First-principles data

| formula | space group | system | functional | remark | result |
|---|---|---|---|---|---|
| tetragonal (P42/nmc) Hf0.5Zr0.5O2 with Mg on 3.12% of the cation sites and compensating vacancies on 1.56% of the O sites | - | clamped to the polar phase's (111) plane at -3% biaxial strain, in its own lowest orientation, one quasi-random Zr16Hf15MgO63 cell | r2SCAN+rVV10 | the tetragonal cell is distorted, and is tetragonal only on average | effective number of nearest neighbors of Mg 4.5; mean bond length at Mg sites 2.040 angstrom; effective number of nearest neighbors of Hf 6.3; mean bond length at Hf sites 2.113 angstrom; effective number of nearest neighbors of Zr 6.4; mean bond length at Zr sites 2.136 angstrom |
| dried non-crystalline SiO2 with strained, surface-exposed Si and free OH at an areal density of 1.4 nm⁻² | - | C atom (in C5H7O2; bonded to 3 H and C; C-C 1.48 Å) of reacted acetylacetone (enol) (split into C5H7O2 (on Si) and H (on O)), at a coverage of 0.69/nm² | r2SCAN ΔSCF on r2SCAN+rVV10 geometries | its lab check passed, but had no case like this; one small patch, and a learned potential made the glass; the surface is metastable, as it has a lower form; other products may be lower | C 1s XPS binding energy referred to the vacuum level of the surface before adsorption and calibrated to a single measured peak 291.80 eV |
| the gas-phase dissociative electron attachment e⁻ + SeH(OMe) → SeH⁻ + OCH3 | - | - | CCSD(T)//ωB97X-D3(BJ) | not checked against measurements | thermodynamic energy threshold E_thr at 0 K 0.06 eV |
| gas-phase reaction SiMe(OMe)3 + HF → SiF(OMe)3 + CH4 | - | - | transition-state theory on ωB97M-V//PBE0-D3(BJ) | not checked against measurements; the barrier from the reactants' complex may be much higher | log10 of the effective first-order rate constant in s⁻¹ for 100 Pa of coreactant at 200 °C -12.9; log10 of the effective first-order rate constant in s⁻¹ for 100 Pa of coreactant at 300 °C -10.3; log10 of the effective first-order rate constant in s⁻¹ for 100 Pa of coreactant at 400 °C -8.4 |
| Si dangling bond (backed by two Ge and one O) with added S near the interface of HfO2/SiO2 on Si0.75Ge0.25(001) strained to Si | - | 0.4 Å into the Si0.75Ge0.25 from interface 4, lower (001) face of Si0.75Ge0.25 against SiO2 | r2SCAN meta-GGA | one site in one model; shallow levels aren't counted; a lower structure may be missing | thermodynamically stable charge state for all Fermi levels in the Si0.75Ge0.25 gap -1 e |
| pristine NiAl (110) facet | - | Cl atom (bonded to Al and 2 Ni of the surface) of reacted SiCl4 (split into Cl3Si (on Al and Ni) and Cl (on Al and Ni)), at a coverage of 1.08/nm² | PBEsol ΔSCF on r2SCAN+rVV10 geometries | its lab check passed, but had no case like this; other products may be lower | Cl 2p3/2 XPS peak position on a Fermi-referenced binding-energy scale calibrated with one measured line 198.95 eV |
| amorphous Ga2O3 | - | O atom (bonded to 3 Ga; 3.08 Å from the defect) at an O vacancy holding one H (charge +1; as H on metal; the missing O was bonded to 3 Ga; nearest metals Ga at 1.7 Å, Ga at 2.5 Å, Ga at 2.6 Å, Ga at 3.6 Å and Ga at 3.6 Å) | r2SCAN meta-GGA | such values missed their lab check; a learned potential made the glass; includes a lasting rearrangement of the glass | nuclear quadrupole coupling constant C_Q of ¹⁷O 3.44 MHz; ηQ 0.23 |
| amorphous oxide with a metal composition of In:Ga:Zn = 1:1:4 | - | Ga atom (neighbours O at 1.84, 1.84 and 1.87 Å; H at 1.61 Å; nearest metal Zn at 3.19 Å; 1.61 Å from the defect) at an O vacancy holding two H (charge 0; as two H on metals; the missing O was bonded to 2 Ga and 1 Zn; nearest metals Zn at 1.9 Å, Ga at 1.9 Å, Ga at 2.1 Å, Ga at 3.0 Å and Ga at 3.1 Å) | r2SCAN ΔSCF | not checked against measurements; a learned potential made the glass; includes a lasting rearrangement of the glass | Ga 2p chemical shift in binding energy, referenced to the average of all Ga sites in the defect-free film -0.14 eV |
| wurtzite-structure GaN containing 25 at.% zinc and 8.33 at.% tungsten relative to total cations | - | fully relaxed Ga32Zn12W4N48 supercell, one special quasi-random structure | r2SCAN+rVV10 | not checked against measurements; the gap is narrow, which makes responses unsure | kt² 1.5 % |
| fcc Ir | Fm-3m | Pt on Ir's site | DFT (PBEsol) | this method missed its lab check | relaxation volume 0.9 Å^3; rate of change of formation energy with (111) in-plane biaxial tensile strain -34 meV/%; ∂E_form/∂ε for [100] uniaxial loading with free lateral relaxation, tensile strain positive -10 meV/% |
| Bi2Rh | P21/c | relaxed using the r2SCAN functional, b the shortest axis and c the longest | r2SCAN + Boltzmann transport with a constant mean free path | this method missed its lab check; the bands' parts of the mean Hall coefficient nearly cancel, so unequal scattering could change even its sign; so anisotropic that a polycrystal's value can lie far from the mean | Hall carrier density at 295 K from the absolute value of the average Hall coefficient 0.508 ×10²² cm⁻³; Hall mobility at 295 K divided by the mean free path in nm 2.09 cm²/(V s) |
| amorphous Al2O3 film surface with an areal OH density of 7.2/nm² | - | reaction Si2H6 → SiH2(SiH3)* + H*, surface cell area 1.11 nm², p = 10 Pa | transition-state theory on r2SCAN+rVV10 | this method missed its lab check on sticking probabilities; a lower path may exist; a product has no bond to the surface, and might desorb; includes a surface proton's move; one patch of a glass that a learned potential made; the product can fall back, so it assumes a further step that takes 1 s; the saddle may be that of another motion; the slab has a lower form; with estimated vibrations | log10 of net reaction events per site per second at 150 °C, disregarding competing reactions -10.2; log10 of net reaction events per site per second at 250 °C, disregarding competing reactions -10.8; log10 of net reaction events per site per second at 350 °C, disregarding competing reactions -11.2; log10 of net reaction events per site per second at 450 °C, disregarding competing reactions -11.5 |
| clean vicinal Si(001)-2×1 with rebonded SB steps | - | reaction PH3(g) → PH2* + H* (dissociative adsorption) at two neighbouring rebonded atoms at a step's foot (bare Si and bare Si), in-plane supercell area 4.73 nm² | transition-state theory on r2SCAN+rVV10 | this method missed its lab check on barriers; other bonds change too; the steps were kept buckled, though a level form with spins is lower in some methods | log₁₀ of the first-order rate constant for reaction from the adsorbed state, in s⁻¹, at 400 °C 11.3; log₁₀ of the first-order rate constant for reaction from the adsorbed state, in s⁻¹, at 600 °C 11.5; log₁₀ of the first-order rate constant for reaction from the adsorbed state, in s⁻¹, at 800 °C 11.7; log₁₀ of the first-order rate constant for reaction from the adsorbed state, in s⁻¹, at 1000 °C 11.8 |
| F-43m phase of InP with Sn-for-In substitution at 6.25% of the In positions (doping level 1.2×10²¹ cm⁻³) | - | periodically repeated neutral impurity, at the pure host's r2SCAN+rVV10 lattice constants, SOC not included | r2SCAN meta-GGA | the same calculation in HSE06 missed its lab check | computed change in Eg on adding as many electrons to the undoped host in jellium -0.018 eV |
| the reaction COOH* → CO2* + H* on Mo(111) | - | - | harmonic transition-state theory on rev-vdW-DF2 | this method missed its lab check on barriers | log₁₀ of the forward rate constant kf (s⁻¹) at 200 °C 9.7; log₁₀ of the forward rate constant kf (s⁻¹) at 300 °C 10.3; log₁₀ of the forward rate constant kf (s⁻¹) at 400 °C 10.7; log₁₀(k_−1/s⁻¹), reverse step, per site with θ = 1 for each reacting adsorbate, T = 300 °C -0.1 |
| amorphous oxide with a metal composition of In:Ga:Zn = 2:1:2 | - | O atom (bonded to 2 In and 2 Zn at 1.94 to 2.25 Å), non-defective cell, melt-quench realization 2 | r2SCAN meta-GGA | such values missed their lab check; a learned potential made the glass | nuclear quadrupole coupling constant C_Q of ¹⁷O 1.91 MHz; ηQ 0.76 |
| 3C-SiC | F-43m | Ag on Si's site, neutral, 3 unpaired electrons | DFT (PBEsol) | from a small supercell, whose images affect the defect strongly | onsite force constant Φii of the silver atom along any direction 11.9 eV/Å² |
| polar o-Hf0.5Zr0.5O2 with 6.25% of the cations replaced by Sc and 1.56% of the O sites left vacant as compensation | - | ε = 0% (biaxial), (111) film, Hf15Zr15Sc2O63 SQS supercell, uniform P reversal along the tetragonal-mediated path | HSE06 on r2SCAN+rVV10 geometries | not checked against measurements | polarization switching barrier 46.8 meV per formula unit |
| bare C54-TiSi2(001) | - | C atom (in C2H6In; bonded to 3 H and In, and to Ti of the surface) of reacted InMe3 (split into C2H6In (on Si and Ti) and CH3 (on Si)), coverage 0.64 per nm² | r2SCAN ΔSCF on r2SCAN+rVV10 geometries | its lab check passed, but had no case like this; the thin slab distorts; the surface is metastable, as it has a lower form; other products may be lower | C 1s XPS peak position on a Fermi-referenced binding-energy scale calibrated with one measured line 283.94 eV |
| B4 ZnO | - | Se on the O site, neutral defects, 1 × 10²⁰ cm⁻³, directionally averaged | r2SCAN + T-matrix and Boltzmann transport | this method missed its lab check | relative lowering of the 300 K lattice thermal conductivity 34 %; increase in thermal resistivity at 300 K 11 m K/kW |
| gaseous InHCl⁺ | - | singlet, cation of: chlorohydridoindium | ωB97X-D3(BJ) | - | q_Hirshfeld(In) 1.02 e; q_Hirshfeld(H) 0.02 e; q_Hirshfeld(Cl) -0.04 e |
| the aqueous equilibrium [Fe(H2O)6]³⁺ + C3H2O4²⁻ ⇌ [Fe(C3H2O4)(H2O)4]⁺ + 2 H2O | - | ligand, in any protonation state: malonate | PBE0-D3(BJ)/SMD//B3LYP-D4 with 12 explicit outer waters | the same calculation in ωB97M-V/SMD missed its lab check; the method's mean absolute error on like measurements is 2.2 log units | log₁₀ K_bind (25 °C) 14.0 |
| CoSi2 | - | (223) face, CaF2 type, unreconstructed, vicinal of (111), intact Si-Co-Si terrace layer, 2nd lowest-energy edge (PBEsol, midpoint μ), min. CN = 5 at Si, stoichiometric | r2SCAN+rVV10 on rescaled PBEsol geometries | not checked against measurements | work function Φ 5.06 eV |
| Ru(0001) (clean surface) | - | reaction [C6H15O3Si]* + Hf(NMe2)4 → NMe2* + [C6H15O3Si]Hf(NMe2)3* (Hf(NMe2)4 = tetrakis(dimethylamido)hafnium) at a full inhibitor layer of trimethoxy(propyl)silane (bound by Si(nPr)(OMe)3 → SiC6H15O3* + ½ H2; 1.9 per nm²), surface cell area 1.57 nm², p = 10 Pa | transition-state theory on optB88-vdW//r2SCAN+rVV10 | not checked against measurements; an unconfirmed saddle; with estimated vibrations | log10 of the rate constant from the adsorbed state in s⁻¹ at 250 °C -9.5 |